Computed values

the study of a defect (r²SCAN+rVV10, against HSE06's band edges) run on Cd2TeSe [P-4m2, no. 115], Ag_Cd defect finished: mid-gap defect formation energy in the most favourable chemical-potential limit = 0.62 eV
the study of a defect (r²SCAN, against HSE06's band edges) run on Ag2CuPO4 [P1, no. 1], Mo_Cu defect finished: mid-gap defect formation energy in the most favourable chemical-potential limit = 5.30 eV
the study of a defect (r²SCAN, against HSE06's band edges) run on Be2SnGeAs4 [I-4, no. 82], Cr_Sn defect finished: mid-gap defect formation energy in the most favourable chemical-potential limit = 1.17 eV, formation energy of the defect on its preferred site (Fermi level at midgap, most favourable chemical potentials) = 1.17 eV
the study of a defect (r²SCAN+rVV10, against HSE06's band edges) run on Sb8Se3S9 [P-1, no. 2], Li_i defect finished: mid-gap defect formation energy in the most favourable chemical-potential limit = 0.33 eV, ΔEf of the interstitial (EF at mid-gap, μ of the pure element) = -1.78 eV
the study of a defect (r²SCAN, against HSE06's band edges, with one trapped carrier's self-interaction removed) run on Bi3(Se2O5)(SeO3)3F [P21], Bi on Se's site finished: mid-gap defect formation energy in the most favourable chemical-potential limit = 1.42 eV
the study of a defect (r²SCAN+rVV10, against HSE06's band edges) run on diindium pentatelluride(I), H_i defect finished: mid-gap defect formation energy in the most favourable chemical-potential limit = 1.48 eV
the study of a defect (r²SCAN, against HSE06's band edges) run on Bi2MoO6 [Aea2, no. 41], Zn_Bi defect finished: mid-gap defect formation energy in the most favourable chemical-potential limit = 1.45 eV
the study of a defect (r²SCAN+rVV10, against HSE06's band edges) run on InAsSe3 [Cmc21], interstitial Cl finished: mid-gap defect formation energy in the most favourable chemical-potential limit = 1.96 eV, ΔEf of the interstitial (EF at mid-gap, μ of the pure element) = 0.51 eV
the study of a defect (r²SCAN, against HSE06's band edges) run on Ag2CdSnTe4 [I-42m, no. 121], P_i defect finished: mid-gap defect formation energy in the most favourable chemical-potential limit = 2.08 eV, ΔEf of the interstitial (EF at mid-gap, μ of the pure element) = 2.07 eV
the study of a defect (r²SCAN, against HSE06's band edges) run on BaTi5O11 [P21/c], Cr on Ti's site finished: mid-gap defect formation energy in the most favourable chemical-potential limit = 0.36 eV
the study of a defect (r²SCAN, against HSE06's band edges) run on pyrite-type GeN2 [Pa-3], Ir on Ge's site finished: mid-gap defect formation energy in the most favourable chemical-potential limit = 0.05 eV
the study of a defect (r²SCAN+rVV10, against HSE06's band edges) run on AgC2N3 [P3121], interstitial P finished: mid-gap defect formation energy in the most favourable chemical-potential limit = 3.35 eV, ΔEf of the interstitial (EF at mid-gap, μ of the pure element) = 2.11 eV
the study of a defect (r²SCAN, against HSE06's band edges) run on stannite-type CZGeS, Nb_Cu defect finished: mid-gap defect formation energy in the most favourable chemical-potential limit = 3.52 eV
the study of a defect (r²SCAN, against HSE06's band edges, with one trapped carrier's self-interaction removed) run on CeHf3O8 [P1, no. 1], La_Ce defect finished: mid-gap defect formation energy in the most favourable chemical-potential limit = 0.71 eV
the study of a defect (r²SCAN, against HSE06's band edges) run on BaAl4O7 [Pnma, no. 62], S_i defect finished: mid-gap defect formation energy in the most favourable chemical-potential limit = 3.18 eV, ΔEf of the interstitial (EF at mid-gap, μ of the pure element) = 2.56 eV
the study of a defect (r²SCAN+rVV10, against HSE06's band edges) run on KPrF4 [Pnma], interstitial H finished: mid-gap defect formation energy in the most favourable chemical-potential limit = 1.35 eV
the study of a defect (r²SCAN, against HSE06's band edges) run on InAlO3 [P63/mmc], interstitial S finished: mid-gap defect formation energy in the most favourable chemical-potential limit = 4.77 eV, ΔEf of the interstitial (EF at mid-gap, μ of the pure element) = 4.63 eV
the study of a defect (r²SCAN, against HSE06's band edges) run on GeO (germanous oxide) [P212121, no. 19], O_i defect finished: mid-gap defect formation energy in the most favourable chemical-potential limit = 0.78 eV, ΔEf of the interstitial (EF at mid-gap, μ of the pure element) = -1.95 eV
the study of a defect (r²SCAN, against HSE06's band edges) run on La3ScO6 [R-3], interstitial Se finished: mid-gap defect formation energy in the most favourable chemical-potential limit = 2.53 eV, ΔEf of the interstitial (EF at mid-gap, μ of the pure element) = 2.23 eV
the study of a defect (r²SCAN, against HSE06's band edges) run on Ga4SnO8 [C2/m, no. 12], O_i defect finished: mid-gap defect formation energy in the most favourable chemical-potential limit = 3.16 eV, ΔEf of the interstitial (EF at mid-gap, μ of the pure element) = 2.06 eV
the study of a defect (r²SCAN, against HSE06's band edges) run on PbS2 (lead disulfide) [I4/mcm, no. 140], Fe_i defect finished: mid-gap defect formation energy in the most favourable chemical-potential limit = 2.37 eV
the study of a defect (r²SCAN+rVV10, against HSE06's band edges) run on Ag2HgSiSe3S [Cm, no. 8], Cu_i defect finished: mid-gap defect formation energy in the most favourable chemical-potential limit = 0.58 eV, ΔEf of the interstitial (EF at mid-gap, μ of the pure element) = 0.42 eV
the study of a defect (r²SCAN, against HSE06's band edges) run on Mg3CdS4 [P-43m, no. 215], Au_Mg defect finished: mid-gap defect formation energy in the most favourable chemical-potential limit = 1.33 eV
the study of a defect (r²SCAN, against HSE06's band edges) run on BeCdGe2As4 [I-4, no. 82], Li_i defect finished: mid-gap defect formation energy in the most favourable chemical-potential limit = 0.88 eV, ΔEf of the interstitial (EF at mid-gap, μ of the pure element) = -0.41 eV